Computed values

formula & symmetry & case & functional & remark & result & experiment \\
\hline
rhombohedral elemental bismuth & - & - & r²SCAN & - & density of states within about 0.2 eV of the Fermi energy 0.075 states/eV per atom & - \\
Al$_{2}$GaScAs$_{4}$ & I4/mmm, tetragonal & on the lattice of ScInAl2As4 & r²SCAN & - & density of states within about 0.2 eV of the Fermi energy 0.384 states/eV per atom & - \\
AlPd$_{3}$Zr$_{2}$Cl$_{2}$ & I$\bar{4}$m2, tetragonal & at 1.5 GPa & r2SCAN+D3(BJ)-ATM & - & density of states within about 0.2 eV of the Fermi energy 0.466 states/eV per atom & - \\
ReSnS$_{2}$Se$_{2}$ & P3m1, trigonal & - & rev-vdW-DF2 & - & density of states within about 0.2 eV of the Fermi energy 0.445 states/eV per atom; spin polarization near E$_{F}$ 52.11 %; maximum local spin moment 0.830 μB & - \\
PbSnNi$_{3}$S$_{2}$ & R$\bar{3}$m, rhombohedral & +2% biaxial strain in the (0001) plane & r²SCAN & - & density of states within about 0.2 eV of the Fermi energy 0.501 states/eV per atom; E(ε) − E(0) 4.355 meV per atom; average in-plane stress (tensile positive) 2.023 GPa & - \\
NbVCN & R3m, rhombohedral & -0.8% biaxial strain in the (0001) plane & WC & - & density of states within about 0.2 eV of the Fermi energy 0.423 states/eV per atom; mean Fermi velocity ⟨v$_{F}$⟩ 4.648 10⁵ m/s & - \\
Nb3S5Te & - & sheet & GGA-PBE & - & density of states within about 0.2 eV of the Fermi energy 0.920 states/eV per atom & - \\
InCuAg$_{2}$ & P3m1, trigonal & - & GGA-PBEsol & - & density of states within about 0.2 eV of the Fermi energy 0.288 states/eV per atom; mean Fermi velocity ⟨v$_{F}$⟩ 10.24 10⁵ m/s & - \\
PbAl$_{2}$ & Fm$\bar{3}$m, cubic & - & DFT-LDA & doubtful & density of states within about 0.2 eV of the Fermi energy 0.263 states/eV per atom & - \\
Hg$_{3}$Sb$_{2}$ & Pn$\bar{3}$m, cubic & - & GGA-PBEsol & doubtful & density of states within about 0.2 eV of the Fermi energy 0.449 states/eV per atom & - \\
WTi$_{2}$Si$_{2}$Ge$_{4}$ & C2, monoclinic & +2.4% uniaxial strain along [010], other dimensions held & optB88-vdW & - & density of states within about 0.2 eV of the Fermi energy 0.318 states/eV per atom & - \\
rutile VO2 & P42/mnm & - & r²SCAN & - & density of states within about 0.2 eV of the Fermi energy 0.457 states/eV per atom; spin polarization near E$_{F}$ 100 %; maximum local spin moment 1.118 μB & - \\
WNbO$_{4}$ & I$\bar{4}$m2, tetragonal & - & GGA-PBE & - & density of states within about 0.2 eV of the Fermi energy 0.248 states/eV per atom & - \\
VTaN$_{2}$ & Pmm2, orthorhombic & - & RPBE & doubtful & density of states within about 0.2 eV of the Fermi energy 0.091 states/eV per atom & - \\
TaSiC$_{2}$ & P3m1, trigonal & -1.5% biaxial strain in the (0001) plane & GGA-PBE & - & density of states within about 0.2 eV of the Fermi energy 0.237 states/eV per atom & - \\
Cs & Im-3m & -1.5% biaxial strain in the (111) plane & GGA-PBEsol & - & density of states within about 0.2 eV of the Fermi energy 1.265 states/eV per atom; mean Fermi velocity ⟨v$_{F}$⟩ 5.328 10⁵ m/s; E(ε) − E(0) 0.398 meV per atom; average in-plane stress (tensile positive) -0.050 GPa & - \\
bcc elemental tantalum & - & - & GGA-PBE & - & density of states within about 0.2 eV of the Fermi energy 1.351 states/eV per atom; mean Fermi velocity ⟨v$_{F}$⟩ 5.870 10⁵ m/s & - \\
palladium & - & at 7.5 GPa & r²SCAN & - & density of states within about 0.2 eV of the Fermi energy 1.990 states/eV per atom; mean Fermi velocity ⟨v$_{F}$⟩ 3.057 10⁵ m/s; direction-averaged Drude plasma frequency 7.561 eV; direction-averaged ρλ 4.304 10⁻¹⁶ Ω m² & Pd (Fm-3m) at ambient pressure: plasma energy = 6.5 eV (crystalline, Drude range up to 0.16 eV, damping 0.16 eV, optical) \\
Hf3Zr2N5 & R-3m & +1.5% uniaxial strain along [010] & DFT-LDA & - & density of states within about 0.2 eV of the Fermi energy 0.296 states/eV per atom; E(ε) − E(0) 3.136 meV per atom; stress along the uniaxial loading direction (positive for tension) 5.828 GPa & - \\
Pb$_{2}$CaPSb & P3m1, trigonal & on the lattice of CaCd2PSb & GGA-PBE & - & density of states within about 0.2 eV of the Fermi energy 0.353 states/eV per atom & - \\
AlBaSi & P$\bar{6}$m2, hexagonal & - & r²SCAN & - & density of states within about 0.2 eV of the Fermi energy 0.466 states/eV per atom; mean Fermi velocity ⟨v$_{F}$⟩ 4.892 10⁵ m/s; isotropic shear modulus μ (Hill approximation) 40.48 GPa; E$_{Hill}$ 96.26 GPa; elastic tensor component C$_{11}$ 122.3 GPa; elastic tensor component C$_{12}$ 31.67 GPa & - \\
TiTa2NbN4 & P2/m & at 6 GPa & GGA-PBEsol & - & density of states within about 0.2 eV of the Fermi energy 0.421 states/eV per atom & - \\
Hf$_{2}$NTe & Pmm2, orthorhombic & - & DFT-LDA & - & density of states within about 0.2 eV of the Fermi energy 0.497 states/eV per atom; mean Fermi velocity ⟨v$_{F}$⟩ 3.629 10⁵ m/s & - \\
PtS & - & sheet & r²SCAN & - & density of states within about 0.2 eV of the Fermi energy 0.510 states/eV per atom & - \\